The reaction Cu* + CO(g) → Cu(CO)* at a top Cu atom (originally bonded to 4 Cl) on (001) surface of CuCl2 (1.67 nm² surface cell) was studied in RPBE//r2SCAN+rVV10 (remark: not checked against measurements; a lower magnetic state may exist; an electron also moves, which the equation doesn't show; its electronic state is in doubt), where its reaction energy of the ligand's uptake equals 0.20 eV.
Within optB88-vdW//rev-vdW-DF2, adsorbed cyclo[C(CH2CH3)(SiH3)CHCHCHCH] on the Si-terminated NiSi2(111) surface (remark: the same calculation in rev-vdW-DF2 missed its lab check on binding energies) is found to have a harmonic ΔG_ads at 200 °C, 10 Pa of 0.46 eV, a harmonic ΔG_ads at 300 °C, 10 Pa of 0.76 eV and a harmonic ΔG_ads at 400 °C, 10 Pa of 1.05 eV.
cyclo[C(CH2CH3)(SiCl)CHCHCHCH]* → EtCp* + SiCl* on Ni/Si-terminated NiSi(111) was studied in harmonic transition-state theory on optB88-vdW//rev-vdW-DF2 (remark: the same calculation in rev-vdW-DF2 missed its lab check on barriers; the surface itself rearranges), where its log10 of the forward rate constant in s⁻¹ at 200 °C equals 6.6, its log10 of the forward rate constant in s⁻¹ at 300 °C equals 7.8 and its log10 of the forward rate constant in s⁻¹ at 400 °C equals 8.7.
Within ωB97M-V//ωB97X-D3(BJ), the gas-phase dissociation Hf(NH2)(NMe2)2⁺ → Hf(NMe2)2⁺ + NH2 (remark: not checked against measurements) is found to have a dissociation energy (T = 0 K) of 4.67 eV.
Within PBEsol on r2SCAN geometries, iron replacing aluminum at the intrinsic stacking fault on the (111) plane in cubic AlAs (aluminum arsenide) (F-43m) (charge state 0) (remark: not checked against measurements) is found to have a segregation energy at the site closest to the fault plane (negative = bound) of 0.001 eV and a segregation energy at the lowest-energy site near the fault (negative = bound) of -0.016 eV.
The reaction O-H* + Mo(PhEt)2 → O-Mo(PhEt)(PhEt·H)* (Mo(PhEt)2 = bis(ethylbenzene)molybdenum) at a full inhibitor layer of trimethoxy(propyl)silane (bound by Si(nPr)(OMe)3 + H* → SiC5H13O2* + CH4O; 2.8 per nm²), less one molecule per cell, on amorphous SiO2 with 4.1×10¹⁴ OH/cm² (supercell area 1.45 nm², p_gas = 10 Pa) was studied in transition-state theory on r2SCAN+rVV10 (remark: not checked against measurements; an unconfirmed saddle; one patch of a glass that a learned potential made; the slab has a lower form; with estimated vibrations), where its Ea(from adsorbed state, 250 °C) in the Arrhenius rate law equals 1.61 eV, its log10(ν / s⁻¹) of the reaction out of the adsorbed state at 250 °C equals 12.7, its log10 of the first-order rate constant for reaction of the adsorbed species, in s⁻¹, at 250 °C equals -2.8 and its log10 of the gross forward rate per site in s⁻¹ at 250 °C, not corrected for the reverse reaction equals -9.4.
Rh2MoO6 (P42/mnm) (r2SCAN structure) was studied in r2SCAN + spin-orbit coupling (remark: it has a gap, or nearly one, in some functional, so may be no metal), where its vF (Fermi-surface average) equals 1.67 ×10⁵ m/s.
gas-phase N2H4 activation by Pt(CH3)2 through oxidative addition to yield Pt(CH3)2(NH2)2 was studied in transition-state theory with Eckart tunneling on CCSD(T)//ωB97X-D3(BJ) (remark: the same calculation in ωB97M-V missed its lab check on rates; spin-contaminated; may be far slower at low pressure; its basis overbinds saddles with such heavy atoms, so the barrier is probably too low), where its log₁₀ of the rate coefficient in cm³ molecule⁻¹ s⁻¹ at 100 °C in the high-pressure limit equals -19.4, its log₁₀ of the rate coefficient in cm³ molecule⁻¹ s⁻¹ at 200 °C in the high-pressure limit equals -18.3, its log₁₀ of the rate coefficient in cm³ molecule⁻¹ s⁻¹ at 300 °C in the high-pressure limit equals -17.6 and its log₁₀ of the rate coefficient in cm³ molecule⁻¹ s⁻¹ at 400 °C in the high-pressure limit equals -17.0.
the RhH⁺ + Cl dissociation channel of the isolated, rearranged RhHCl⁺ ion was studied in ωB97M-V//ωB97X-D3(BJ) (remark: not checked against measurements), where its dissociation energy (T = 0 K) equals 3.61 eV.
the reaction NH3* + O* → NH2* + OH* on Ru(0001) precovered with 11.8 O per nm² (surface cell area 1.02 nm²) was studied in harmonic transition-state theory on RPBE//rev-vdW-DF2, where its log10 of the forward rate constant in s⁻¹ at 200 °C, per site at unit coverages equals -8.3, its log10 of the forward rate constant in s⁻¹ at 300 °C, per site at unit coverages equals -4.7, its log10 of the forward rate constant in s⁻¹ at 400 °C, per site at unit coverages equals -2.1 and its log10 of the backward rate constant in site⁻¹ s⁻¹ at 300 °C and unit coverages equals 4.1.
The band of the bend of OH bonded to two Al (the 3rd highest in wavenumber of 3 such; one mode per cell) at the reacting site before the step O-H* + HfI4 → O-HfI3* + HI on hydroxylated α-Al2O3(0001), with 15.3 bridging OH per nm² (1.4 nm² cell) was studied in GGA-PBEsol (remark: not checked against measurements; less sure, as it couples to atoms that were held), where its IR intensity per cell with the field normal to the surface equals 4.7 km/mol.
cubic NiAl (nickel monoaluminide) (Pm-3m) ([111] tensile test at a constant confining pressure of 4 GPa, other stresses relaxed, stress and strain measured from the hydrostatically compressed state) was studied in GGA-PBEsol (remark: past the first instability in r2SCAN), where its true stress σ at a tensile strain of 30% equals 25.5 GPa.
Within DFT-LDA, Mg/F co-substituted anatase TiO2 with 1 Mg on the Ti sublattice and 2 F on the O sublattice per 16 f.u. (lowest-energy configuration found, zero stress, space group C2, axes of the ideal anatase cell with a ≤ b) (remark: not checked against measurements) is found to have a cell parameter a of 3.749 Å, a lattice parameter b of 3.749 Å, a unit-cell edge length c of 9.481 Å and a V/f.u. of 33.30 Å³.
Within transition-state theory on rev-vdW-DF2//r2SCAN+rVV10, the reaction H* + H* → H2(g) (recombinative desorption) at two bonded surface atoms (Ge-H and Ge-H) on H-covered Si(110) (1.25 nm² cell) (remark: r2SCAN+rVV10 missed its lab check on barriers; a higher saddle may lie on the way; other bonds change too; the surface rearranged as it relaxed) is found to have a log10[k(400 °C)/s⁻¹] of -2.5, a log10[k(600 °C)/s⁻¹] of 1.2, a log10[k(800 °C)/s⁻¹] of 3.6 and a log10[k(1000 °C)/s⁻¹] of 5.2.
Within r2SCAN meta-GGA, a Ga atom (bonded to 4 O; 3.91 Å from the defect) at an O vacancy holding two H (charge 0; as two H on metals; the missing O was bonded to 2 In and 1 Ga; nearest metals Ga at 1.8 Å, In at 2.3 Å, In at 2.4 Å, Ga at 3.2 Å and Ga at 3.4 Å) in low-density a-InGaZnO4 (ρ = 5.24 g/cm³) (remark: not checked against measurements; a learned potential made the glass; with the core hole its sign may differ) is found to have an initial-state chemical shift of the Ga 1s binding energy from its mean in the defect-free film of 0.39 eV and an initial-state contribution to the Ga 1s binding energy shift, referenced to the same atom with no defect present of 0.03 eV.
An In atom (bonded to 6 O; 3.87 Å from the defect) at an O vacancy holding one H (charge +1; as H on metal; the missing O was bonded to 2 In and 1 Zn; nearest metals In at 2.1 Å, In at 2.1 Å, Zn at 2.2 Å, In at 3.2 Å and Zn at 3.2 Å) in amorphous In-Ga-Zn-O (In:Ga:Zn = 5:1:3) was studied in r2SCAN meta-GGA (remark: not checked against measurements; a learned potential made the glass; without the cell's charged background, about 0.2 eV higher per unit of positive charge; with the core hole its sign may differ), where its initial-state chemical shift of the In 1s binding energy from its mean in the defect-free film equals -0.22 eV and its initial-state contribution to the In 1s binding energy shift, referenced to the same atom with no defect present equals -0.05 eV.
one rhodium atom on a suspended hexagonal BN single layer with one nitrogen monovacancy was studied in r2SCAN+rVV10 (remark: not checked against measurements; leaving the opening costs more), where its Eb(top→bottom) through the sheet, referenced to the landing site equals 4.13 eV and its out-of-plane diffusion barrier across the sheet from the bottom side, from the landing site equals 4.13 eV.
The reaction MoCl5 → MoCl4* + Cl* (dissociative adsorption) on clean Cu(111) (0.88 nm² surface cell) was studied in RPBE//r2SCAN+rVV10 (remark: r2SCAN+rVV10 missed its lab check on barriers), where its ΔE‡ (from the adsorbed state) equals 0.20 eV, its transition-state energy relative to the separated reactants equals -0.62 eV and its activation energy for the back reaction equals 0.14 eV.
The reaction MoO2Cl2 → MoO2Cl* + Cl* on clean Co(0001) (supercell area 0.84 nm², p_gas = 10 Pa) was studied in transition-state theory on optB88-vdW//r2SCAN+rVV10 (remark: r2SCAN+rVV10 missed its lab check on sticking probabilities; an upper limit; no saddle was found), where its log10(net TOF / s⁻¹) at 150 °C, without competing reactions equals 4.3, its log10(net TOF / s⁻¹) at 250 °C, without competing reactions equals 4.2, its log10(net TOF / s⁻¹) at 350 °C, without competing reactions equals 4.2 and its log10(net TOF / s⁻¹) at 450 °C, without competing reactions equals 4.1.
Within optB88-vdW//r2SCAN+rVV10, the reaction O-H* + HfCpCl3 → O-Hf(C5H5)Cl2* + HCl (HfCpCl3 = trichloro(cyclopentadienyl)hafnium) at a full inhibitor layer of bis(dimethylamino)dimethylsilane (bound by SiMe2(NMe2)2 + H* → SiC4H12N* + C2H7N; 1.7 per nm²), less one molecule per cell, on amorphous HfO2 with 6.7 OH per nm² (1.19 nm² cell) (remark: not checked against measurements; one patch of a glass that a learned potential made; the separated products may be too high) is found to have a reaction energy from the separated reactants to the separated products of -0.79 eV.
Within RPBE//rev-vdW-DF2, the surface reaction SiH2N(CH3)2_ads → N(CH3)2_ads + SiH2_ads over Mo(111) is found to have a barrier height from the adsorbed reactant to the transition state of 0.49 eV.
gaseous Si(NEt2) (name: (diethylamido)silicon) was studied in PBE0-D3(BJ)//ωB97X-D3(BJ) (remark: not checked against measurements; a ground state's spin is unsure; more diffuse functions might bind the anion more), where its AEA equals 0.24 eV and its vertical detachment energy (VDE) of the anion equals 0.30 eV.
A Zn atom (bonded to 3 O; 3.90 Å from the defect) at an O vacancy (charge +2; the missing O was bonded to 4 Zn; nearest metals Zn at 2.3 Å, Zn at 2.7 Å, Zn at 2.8 Å, Zn at 3.4 Å and Zn at 3.7 Å) in amorphous oxide of Ga and Zn in the atomic ratio 1:5 was studied in HSE06 on r2SCAN geometries (remark: such values missed their lab check; a learned potential made the glass), where its C_Q (e²qQ/h) of ⁶⁷Zn equals 54.6 MHz.
A H interstitial paired with a H interstitial in zircon-type hafnium silicate (charge -2, atom: Hf with 8 O at 2.10 to 2.33 Å, 2.9 Å from the defect) was studied in r2SCAN meta-GGA, where its ground-state partial charge on hafnium from Bader analysis equals 2.71 e and its defect-induced change in the Bader charge on hafnium equals -0.03 e.